compound & symmetry & system & functional & result \\
\hline
In2CS & I-42d & +4.5% uniaxial strain along [110] & WC & mean electron mass 0.06 electron masses \\
Sb$_3$Se$_2$S$_2$ & #12 & - & DFT (PBEsol) & energy of formation -0.15 eV per atom \\